Simulation summary

Si3H8 adsorbed on Si-terminated TaSi2(10-12) precovered with 7.9 CH3O per nm², 1.53 nm² cell by r2SCAN+rVV10//rev-vdW-DF2 (remark: the layer has a lower arrangement that the search missed; the search may have missed a lower arrangement of the layer; may include a further rebuilding of the surface; a rough estimate, and no saddle; the path's top lies elsewhere) -> energy to press the molecule through the layer, relative to the gas 2.11 eV
AlH3(N(CH3)3) adsorbed on Ir(111) precovered with 1.9 hfac per nm², 1.61 nm² cell, hfac: hexafluoroacetylacetonate by RPBE//rev-vdW-DF2 (remark: a rough estimate, and no saddle) -> energy to press the molecule through the layer, relative to the gas 0.79 eV